First-principles data

PET-MAD-S 1.6 (machine-learned potential) run on CdHgSnSiP4 (Ama2) finished: mean atomic volume = 23.4 Å³/atom